Simulation summary

CoFeS₂ (space group Aem2) by r2SCAN+rVV10 => magnetic moment 0.00 μB/atom
CaMg₂Al₂N₄ (space group Cm) by r²SCAN => average on-site harmonic force constant for calcium 106 N/m, average on-site harmonic force constant for magnesium 209 N/m, average on-site harmonic force constant for aluminum 329 N/m, average on-site harmonic force constant for nitrogen 257 N/m
Li₂FeSiO₄ (lithium iron silicate) (space group Pmn2₁) by r2SCAN+U => highest lattice vibrational frequency 990 cm-1, ω_LO,max at Γ 990 cm-1, ⟨ω_ph⟩ 450 cm-1, θ_D (from mean phonon frequency) 863 K, width of the largest phonon bandgap 172 cm-1, zero-point energy correction 83.7 meV per atom
Ruddlesden–Popper Sr₃Ti₂O₇, Ti 2p3/2 core level by HSE => binding energy relative to the valence band maximum 455.37 eV